BiPd₂As (R3̄m) by DFT (r2SCAN) => Pd 4d projected DOS at the Fermi level (states/eV per Pd atom) 0.26, Bi 6s projected DOS at the Fermi level (states/eV per Bi atom) 0.020, Bi 6p projected DOS at the Fermi level (states/eV per Bi atom) 0.37, As 4s projected DOS at the Fermi level (states/eV per As atom) 0.040, As 4p projected DOS at the Fermi level (states/eV per As atom) 0.55
InMgSr₄ (P4/mmm) by DFT (r2SCAN) => Mg local moment -0.03 μB, In local moment 0.09 μB
AgLaGe₂S₆ (C2/c) by r²SCAN shifted to the HSE06 gap => theoretical blueshift of the absorption onset from the bandgap 0.18 eV, direct absorption onset at α = 10 μm⁻¹ 3.00 eV, direct absorption coefficient at 589 nm 0.00 per μm, η_max of an ideal 0.5 μm thick solar cell (direct transitions only) 8.4 %
Sn₂MnF₁₁ (C2) by r²SCAN+U => conduction-band density-of-states effective mass 1.0 m_e, NC (300 K) 2.6e+19 per cm³, energy offset of the next same-spin conduction band 0.64 eV, energy distance to the bottom of the conduction band of opposite spin 2.13 eV, hole eff. mass 32 m_e, effective hole mass for density of states calculations 9.1 m_e
Li₂Ag₄P₆O₁₈·2H₂O (P1̄) by r²SCAN shifted to the HSE06 gap => refractive index at 589 nm at 47° to the c axis 1.63, n(589 nm) at 4° from the b axis 1.65, refractive index at 589 nm in a direction 36° from the a axis 1.67
PdTeSe (P2₁/m) by DFT (r2SCAN) => heat of formation -0.31 eV/atom
Am₂OI₃ (C2/m) by r²SCAN+rVV10 => density of states at the Fermi level with spin-orbit coupling 0.77 per eV per atom
Pu₃UTl₃Te₈ (R3̄m) by r²SCAN+rVV10 => average Bader volume of Tl 32.8 Å^3, average Bader volume of U 23.2 Å^3, average Bader volume of Pu 23.4 Å^3, average Bader volume of Te 45.0 Å^3
Sn₂InK₆ (R3̄m) by DFT (r2SCAN) => plasma frequency 2.09 eV, Fermi-surface rms average of vF 4.68 ×10⁵ m/s, ρ0 × λ 56.2 ×10⁻¹⁶ Ω m², minimum plasma frequency 1.07 eV, largest principal value of ωp 3.29 eV, resistivity–mean free path product along the best axis 25.1 ×10⁻¹⁶ Ω m²
Zn₂Pt₈As (P4/mmm) by DFT (r2SCAN) => reflectivity at 450 nm 65 %, reflectivity at 550 nm 66 %, reflectivity at 633 nm 68 %, reflectivity at 650 nm 68 %
MoZnCa₂O₆ (R3) by DFT (r2SCAN) => energy separation between the two highest valence bands 0.00 eV
Al₃Hf₂ (P4/m) by DFT (r2SCAN) => principal component of the electric field gradient at the hafnium site -11.9 ×10²¹ V/m², electric field gradient asymmetry η at the hafnium nucleus 0.68, Hf quadrupolar coupling magnitude 972 MHz, highest zero-field quadrupole resonance frequency of the Hf nuclei 198 MHz
CaIrBO5 (P-1) by hybrid DFT (HSE06) => max. abs. magnetic moment per Ir atom (within atomic spheres) 0.75 μB, max. abs. magnetic moment per O atom (within atomic spheres) 0.13 μB
In₂ZnBa₃ (Cmmm) by DFT (r2SCAN) => plasma frequency 3.82 eV, Fermi-surface rms average of vF 5.18 ×10⁵ m/s, ρ0 × λ 19.3 ×10⁻¹⁶ Ω m², minimum plasma frequency 3.54 eV, largest principal value of ωp 4.16 eV, resistivity–mean free path product along the best axis 16.2 ×10⁻¹⁶ Ω m²
MnV₅Si₂ (P4̄m2) by DFT (r2SCAN) => heat of formation -0.51 eV/atom
PdSr₂O₄ (I4/mmm) by DFT (r2SCAN) => lightness (L*) 51, a* (CIELAB colour) 13, b* value 11, C* value in CIELAB color space 17